DFT results

According to rev-vdW-DF2, W_Si in ScSi(010) (Sc-terminated, site depth 2.1 Å) (axes c < a < b, W relaxes off the site) (remark: this method missed its lab check on pure metals; a host atom moved far off its site; reference state: run without spin, though it may be magnetic) has a segregation energy (from the like site 5.4 Å deep, negative if this site is favored) of -0.48 eV.

According to RPBE on r²SCAN geometries, substitutional Te solute on the Ru site at a coherent (111) twin boundary in ruthenium metal (Ru) in Fm$\bar{3}$m (remark: not checked against measurements; the reference site may not be converged) has a segregation energy (on the site nearest the fault plane, negative if bound) of 0.424 eV and a segregation energy (on the lowest site near the fault, negative if bound) of 0.007 eV.

According to PBEsol on r²SCAN geometries, substitutional Ca solute on the Zn site at a coherent (111) twin boundary in zinc telluride (ZnTe) in F$\bar{4}$3m (rotational twin, defect charge q = 0) (remark: not checked against measurements) has a segregation energy (on the site nearest the fault plane, negative if bound) of -0.035 eV and a segregation energy (on the lowest site near the fault, negative if bound) of -0.061 eV.

At the BEEF-vdW on rescaled rev-vdW-DF2 geometries level, Cl in place of one Ti atom 2.2 Å below the TiN(100) surface (Cl relaxes off the site) (remark: the same calculation in rev-vdW-DF2 missed its lab check on pure metals; metastable, as the impurity lies over 1 eV lower away from the site; reference state: run without spin, though it may be magnetic) shows a segregation energy (from the like site 4.2 Å deep, negative if this site is favored) of 0.71 eV.

At the HSE06 on r²SCAN geometries (VASP) level, Ga on Ge's site at the extrinsic stacking fault on (111) in Ge in Fd-3m (charge -1) (remark: not checked against measurements) shows a segregation energy (on the site nearest the fault plane, negative if bound) of 0.018 eV and a segregation energy (on the lowest site near the fault, negative if bound) of 0.009 eV.

According to PBEsol on r²SCAN geometries, a single N vacancy at the (0001) deformation fault (I2) in gallium(III) nitride (GaN) in P6$_{3}$mc (in the q = +1 charge state) (remark: not checked against measurements) has a segregation energy (on the site nearest the fault plane, negative if bound, from the side of the polar fault on which the guest's energy is lower) of 0.054 eV and a segregation energy (on the lowest site near the fault, negative if bound, from the side of the polar fault on which the guest's energy is lower) of 0.022 eV.

According to PBEsol on r²SCAN geometries, Mg substituting for Al at the I2 intrinsic stacking fault on (0001) in aluminum nitride (AlN) in P6$_{3}$mc (in the q = -1 charge state) (remark: not checked against measurements) has a segregation energy (on the site nearest the fault plane, negative if bound, from the side of the polar fault on which the guest's energy is lower) of 0.283 eV and a segregation energy (on the lowest site near the fault, negative if bound, from the side of the polar fault on which the guest's energy is lower) of 0.089 eV.

At the RPBE on r²SCAN geometries level, substitutional Al solute on the Cu site at a coherent (111) twin boundary in copper (Cu) in Fm$\bar{3}$m (remark: not checked against measurements) shows a segregation energy (on the site nearest the fault plane, negative if bound) of -0.035 eV.

According to RPBE on r²SCAN geometries, Au-site Zn at the energy barrier top for 1/6[11$\bar{2}$] shear on (111) in gold (Au) in Fm$\bar{3}$m (remark: not checked against measurements) has a segregation energy (on the site nearest the fault plane, negative if bound) of 0.002 eV and a segregation energy (on the lowest site near the fault, negative if bound) of -0.006 eV.

According to HSE06 on r²SCAN geometries, substitutional Cd solute on the Zn site at a coherent (111) twin boundary in zinc(II) selenide (ZnSe) in F$\bar{4}$3m (rotational twin, defect charge q = 0) (remark: not checked against measurements) has a segregation energy (on the site nearest the fault plane, negative if bound) of -0.012 eV.

According to RPBE on rescaled rev-vdW-DF2 geometries, B_Ta in TaSi$_{2}$(10$\bar{1}$2) (Si-terminated, site depth 1.2 Å) (B displaced from the lattice site after relaxation) (remark: the same calculation in rev-vdW-DF2 missed its lab check on pure metals; metastable, as the impurity lies over 1 eV lower away from the site; reference state: metastable, as the impurity lies lower away from the site) has a segregation energy (from the like site 4.2 Å deep, negative if this site is favored) of -1.26 eV.

At the RPBE on r²SCAN geometries level, Se_Si at the (110) stacking fault in molybdenum disilicide (MoSi$_{2}$) in I4/mmm (one half-crystal displaced by 1/4[1$\bar{1}$1] relative to the other) (remark: not checked against measurements) shows a segregation energy (on the site nearest the fault plane, negative if bound) of 0.477 eV and a segregation energy (on the lowest site near the fault, negative if bound) of 0.057 eV.

At the PBEsol on rescaled r²SCAN geometries (VASP) level, one Sb atom replacing one Si atom at the (0001)-plane stacking fault SF(4,1) in silicon carbide (SiC) in P6$_{3}$mc (4H polytype, Zhdanov notation read towards the Si face, charge state +1) (remark: not checked against measurements; uncertain by about 0.005 eV from the potential step across the fault) shows a segregation energy (on the site nearest the fault plane, negative if bound, from the bulk's hexagonal site, from the side of the polar fault on which the guest's energy is lower) of 0.116 eV and a segregation energy (on the lowest site near the fault, negative if bound, from the bulk's hexagonal site, from the side of the polar fault on which the guest's energy is lower) of 0.021 eV.

At the RPBE on rescaled r²SCAN geometries (VASP) level, interstitial H atom at an intrinsic stacking fault (ISF) on (111) in elemental silver (Ag) in Fm$\bar{3}$m (remark: not checked against measurements) shows a segregation energy (on the lowest site in the fault, negative if bound) of -0.010 eV.

According to HSE06 on r²SCAN geometries, interstitial H at the I1 stacking fault on (0001) in ZnO in P63mc (charge +1) (remark: not checked against measurements) has a segregation energy (on the lowest site in the fault, negative if bound, from the side of the polar fault on which the guest's energy is lower) of -0.021 eV.

At the HSE06 on r²SCAN geometries level, interstitial Cr at the extrinsic stacking fault on (111) in Si in Fd-3m (charge +1) (remark: not checked against measurements) shows a segregation energy (on the lowest site in or beside the fault, negative if bound) of -0.012 eV.